Computed values

1. Ge3Ir2Ni2Si (No. 6), (010) in-plane biaxial strain of -1.5%: DFT (PBEsol) density of states within about 0.2 eV of the Fermi energy 0.286 states/eV per atom, ΔE vs. the undeformed cell 4.694 meV/atom, average in-plane stress (σxx + σyy)/2 (tensile > 0) -3.445 GPa
2. B2 WMo (Pm-3m), -1% biaxial strain in the (001) plane: DFT-LDA density of states within about 0.2 eV of the Fermi energy 0.524 states/eV per atom, avg. Fermi velocity vF 6.618 10⁵ m/s, ΔE vs. the undeformed cell 6.122 meV/atom, average in-plane stress (σxx + σyy)/2 (tensile > 0) -6.112 GPa
3. Sc2AlSb (scandium aluminum antimonide) (No. 63), using the Sc2SnSb cell parameters: r2SCAN+SOC density of states within about 0.2 eV of the Fermi energy 0.499 states/eV per atom
4. Ti2CrIr2NiAl2 (P-4m2): DFT (r2SCAN) (remark: doubtful) density of states within about 0.2 eV of the Fermi energy 0.482 states/eV per atom, spin polarisation in the vicinity of the Fermi level -12.17 %, Hill-averaged shear modulus GH 82.03 GPa, VRH-averaged elastic modulus E 216.0 GPa, c11 343.5 GPa, c12 72.96 GPa
5. Pd3Pt2Ni3 intermetallic (No. 160): DFT (r2SCAN) density of states within about 0.2 eV of the Fermi energy 0.599 states/eV per atom, spin polarisation in the vicinity of the Fermi level -31.42 %, max. atomic spin moment ms 1.078 μ_B
6. Hf2FeCu3Al2 intermetallic (No. 156): optB88-vdW density of states within about 0.2 eV of the Fermi energy 0.727 states/eV per atom
7. Bi2RuAlO6 (bismuth ruthenium aluminum oxide) (No. 148), (0001) biaxial strain, ε∥ = +1.5%, ε⊥ = 0: DFT (r2SCAN) density of states within about 0.2 eV of the Fermi energy 0.429 states/eV per atom, spin polarisation in the vicinity of the Fermi level -99.97 %, max. atomic spin moment ms 0.761 μ_B, ΔE vs. the undeformed cell 6.760 meV/atom, average in-plane stress (σxx + σyy)/2 (tensile > 0) 6.371 GPa
8. Ge2NiSeTe2 (No. 139): r2SCAN+rVV10 (remark: not the ground state; doubtful) density of states within about 0.2 eV of the Fermi energy 0.528 states/eV per atom